DFT-r2SCAN run on MnFe3Co10 in #6 (remark: doubtful) finished: mixing energy relative to Mn2Co5 and Fe2Co5 in the R-3m structure = -5.598 meV atom⁻¹